Calculated properties

[DFT-r2SCAN] HfIrIn5 (P4/mmm): bulk modulus = 98 GPa
[DFT-HSE06] Li2CoCrO4 (No. 12), +1.5% [001] uniaxial strain: calculated Eg = 3.74 eV
[DFT-r2SCAN] LiMgAsO4 (No. 82): electron effective mass = 0.50 m_e
[DFT-r2SCAN] chalcopyrite copper gallium ditelluride (No. 122): average volume per atom = 27.3 Å³ per atom